First-principles data

Na4U3TiN8 (C2, no. 5); DFT-r2SCAN; spacing between the uppermost valence band and the next one of like spin: 0.00 eV
La4SiSeS2 (P2/m, no. 10); r²SCAN+rVV10; ρ × λ (worst axis): 23.9 ×10⁻¹⁶ Ω m²
BaFe(SeO4)2 (P-1, no. 2); r²SCAN+U; Curie point T_c: 1.3 K; molecular-field ordering temperature: 3.5 K; Weiss constant θ: 3.5 K; spin-wave bandwidth: 0.82 meV
GdVB4 (Pbam, no. 55); DFT-r2SCAN; Gd-5d N(E_F) per eV per Gd atom: 0.19; Gd-4f N(E_F) per eV per Gd atom: 0.036; V-3d N(E_F) per eV per V atom: 0.71; B-2p N(E_F) per eV per B atom: 0.062
Zr5Au4Al (P4/mmm, no. 123); DFT-r2SCAN; bulk modulus: 120 GPa
ScCo3Ru3P4 (P-6m2); DFT-r2SCAN; average Bader charge of Sc: 1.67 e; average Bader charge of Co: 0.11 e; average Bader charge of Ru: 0.03 e; average Bader charge of P: -0.52 e
Sc4NTe3 (Cmmm, no. 65); DFT-r2SCAN; magnetization M: 0.04 μ_B/atom
La2PtGa3 (Pmm2, no. 25); DFT-r2SCAN; Ga–Ga nearest-neighbor distance: 2.50 angstrom; first-neighbor distance r(Pt–Ga): 2.54 angstrom; first-neighbor distance r(La–Ga): 3.25 angstrom; first-neighbor distance r(La–Pt): 3.25 angstrom
Sr6Co5O15 (C2); r²SCAN+U; elastic constant C44: 51.9 GPa; elastic constant C55: 86.2 GPa; elastic constant C66: 48.6 GPa; elastic constant C15: -39.7 GPa; elastic constant C25: 2.1 GPa; elastic constant C35: -10.5 GPa
Y4NiAg3 (P4/mmm, no. 123); DFT-r2SCAN; reflection dip wavelength λ_dip: 390 nm; R_min at the reflectivity dip: 29 %
Au3SnBi2 (Cmcm); r²SCAN+rVV10; elastic constant C11: 109 GPa; elastic constant C12: 86.8 GPa; elastic constant C13: 69.3 GPa; elastic constant C22: 110 GPa; elastic constant C23: 67.6 GPa; elastic constant C33: 162 GPa
CaPt7Sb2P2 (I4/mmm, no. 139); DFT-r2SCAN; density of states at the Fermi level: 0.45 per eV per atom
TcAl4 (Cm, no. 8); DFT-r2SCAN; σ_abs/V for a small spherical nanoparticle in water at λ = 400–700 nm: 7.4 μm²/μm³; σ_abs/V for a small spherical nanoparticle in water at λ = 700–1350 nm: 3.2 μm²/μm³
Ca3Y9Al18CrSiO48 (P1, no. 1); r²SCAN+U; ΔE_f: -3.52 eV/atom
LiSn(NH2)3 (P21/c, no. 14); r²SCAN+rVV10 shifted to the HSE06 gap; direct absorption onset at α = 1 μm⁻¹: 3.79 eV; calculated absorption onset energy minus bandgap: 0.06 eV; direct absorption onset at α = 10 μm⁻¹: 4.03 eV; direct optical absorption coefficient α at λ = 589 nm: 0.00 per μm; ideal solar conversion efficiency of a 0.5 micron thick PV cell without phonon-assisted absorption: 0.3 %
Rb3LiPtO4 (C2/c, no. 15); DFT-r2SCAN; size of the spin moment per platinum atom with spin-orbit interaction included: 0.60 μ_B
La4Fe2Sn5 (P-1); DFT-r2SCAN; Sn 5s orbital occupancy per atom: 1.4; band center ε_5s − E_F of occupied Sn states: -7.40 eV; Sn 5p orbital occupancy per atom: 2.9; band center ε_5p − E_F of occupied Sn states: -2.23 eV
Sc8HfZr2 (C2/m); DFT-r2SCAN; density of states at the Fermi level: 1.32 per eV per atom
AgH4F5 (I41/a); DFT-r2SCAN; m*_DOS (electrons): 0.64 m₀; 300 K effective density of conduction-band states N_C: 1.3e+19 cm⁻³; spacing of the two lowest CBs: 3.01 eV; m_h: 29 m₀; valence band DOS mass: 21 m₀; effective DOS N_v (T = 300 K): 2.3e+21 cm⁻³
Y3Ag2Al3 (Cmcm, no. 63); DFT-r2SCAN (remark: metallic, and in good metals electrons carry most of the heat); B/G: 1.82; longitudinal speed of sound: 5.05 km s⁻¹; transverse wave speed c_T: 2.84 km s⁻¹; average elastic wave velocity v_m: 3.16 km s⁻¹; θ_D: 334 K; minimum lattice thermal conductivity κ_min: 0.75 W/(m·K)
NaTaO3 (Cmcm, no. 63); DFT-r2SCAN; Ta 5d orbital occupancy per atom: 2.3; tantalum 5d band centre (filled states only, valence band top at zero): -3.79 eV; O 2p orbital occupancy per atom: 5.0; oxygen 2p band centre (filled states only, valence band top at zero): -2.33 eV
Li4TaN3 (Ibca, no. 73); DFT-HSE06; calculated bandgap: 3.82 eV
rossite CaV2O6·4H2O; DFT-r2SCAN; electron mass 5° off the a-axis: 3.2 m₀; conduction-band effective mass at 7° from the normal to the (001) plane: 40 m₀
NiRuF6 (R-3, no. 148); r²SCAN+U; valence-band hole effective mass within the ab plane: 17 m₀; c-axis hole effective mass: 12 m₀